The reaction Zn-O + NH3 → Zn-NH2 + H-O of one molecule with one Zn-O bond in non-crystalline InGaZnO4 (at one 1.97 Å bond picked as typical, with the attacked Zn bonded to 5 O, and the leaving O to 1 Ga, 1 Zn and 1 In at angles of 99° and 126° to the bond, with the molecule beside it, before it reacts) was studied in r2SCAN+rVV10 (remark: a learned potential made the glass; other bonds change too), where its distance from the attacked Zn to the leaving O equals 1.94 Å, its distance from the attacked Zn to the molecule's N equals 3.00 Å, its distance from the molecule's N to the transferred H equals 1.03 Å and its distance from the leaving O to the transferred H equals 2.81 Å.